Simulation summary

compound  symmetry  case  method  remark  result
w-aluminum nitride  -  Bi dopant on an Al site, +2 charge state, 1 × 10²⁰ defects per cm³, excluding phonon scattering by free carriers  PBEsol (partly with r2SCAN force constants) + T-matrix and Boltzmann transport  the same calculation in r2SCAN missed its lab check on dopants that give free carriers; from a small supercell, whose images affect the defect strongly  average phonon-defect scattering rate at 2 THz due to the mass difference only 14 ns⁻¹; average phonon-defect scattering rate at 3 THz due to the mass difference only 390 ns⁻¹; average phonon-defect scattering rate at 4 THz due to the mass difference only 320 ns⁻¹; average phonon-defect scattering rate at 6 THz due to the mass difference only 67 ns⁻¹; average phonon-defect scattering rate at 8 THz due to the mass difference only 65 ns⁻¹; average phonon-defect scattering rate at 12 THz due to the mass difference only 74 ns⁻¹
gaseous CH2CHCHO  -  10 Pa in 100 Pa N₂  unimolecular rate theory on CCSD(T)//PBE0-D3(BJ)  the same calculation in ωB97M-V missed its lab check on main-group rates; faster routes may be missing  upper bound on the total one-step unimolecular decomposition rate constant, as log10(k/s⁻¹), at 100 °C -36.2; upper bound on the total one-step unimolecular decomposition rate constant, as log10(k/s⁻¹), at 200 °C -24.9; upper bound on the total one-step unimolecular decomposition rate constant, as log10(k/s⁻¹), at 300 °C -17.5; upper bound on the total one-step unimolecular decomposition rate constant, as log10(k/s⁻¹), at 400 °C -12.3; temperature at which the maximum estimate of the total one-step unimolecular dissociation rate reaches 0.01 s⁻¹ 795 °C
interstitial H near the interface of SiO₂ on Si₀.₇₅Ge₀.₂₅(110) strained to Si  -  8.5 Å from interface 2 inside Si₀.₇₅Ge₀.₂₅, charge-dependent bonding: 2 Si at +1, 1 Si at -1  TASK  one site in one model; shallow levels aren't counted  thermodynamically stable charge state for E_F at the Si₀.₇₅Ge₀.₂₅ valence band maximum 1 e; stable charge state for the Fermi level at the Si₀.₇₅Ge₀.₂₅ conduction band minimum -1 e
amorphous 1:3:2 indium-gallium-zinc oxide  -  Ga atom (bonded to 4 O at 1.86 to 1.90 Å), non-defective cell, melt-quench realization 2  LAK on r2SCAN geometries  such values missed their lab check; a learned potential made the glass  nuclear quadrupole coupling constant C_Q of ⁷¹Ga -17.0 MHz
gallium phosphide (GaP)  F4̄3m  Be substituting for Ga at the (110) antiphase boundary, translated along the interface relative to the ideal geometry, total charge -1  PBEsol on rescaled r2SCAN geometries (VASP)  not checked against measurements  E_seg at the site nearest the fault plane, negative for binding 0.262 eV; minimum segregation energy among sites near the fault, negative if attractive -0.008 eV
GeSi₃  P4̄m2  Cd dopant on a Ge site, chemically ordered alloy  r2SCAN with HSE06 band edges  a charge may not be stable; a further charge may be stable; this method missed its lab check  lowest thermodynamically stable charge state -2 e
ruthenium aluminide (RuAl)  Pm3̄m  one Ar atom captured by the Ru monovacancy, Ar coordination: 8 Al + 6 Ru  DFT (r2SCAN)  -  d_min(Ar-Al) 2.80 angstrom; d_min(Ar-Ru) 2.99 angstrom; distance from Ar to the nearest ideal Ru lattice site (vacant) 0.00 angstrom
interstitial hydrogen in amorphous indium gallium zinc oxide (In:Ga:Zn = 1:2:1)  -  171-atom model no. 7  r2SCAN + transition-state theory  a learned potential made the glass; not checked against measurements  H/D diffusivity ratio, D_H/D_D, at 100 °C 2.9; H/D diffusivity ratio, D_H/D_D, at 200 °C 2.2; H/D diffusivity ratio, D_H/D_D, at 300 °C 1.9; H/D diffusivity ratio, D_H/D_D, at 400 °C 1.7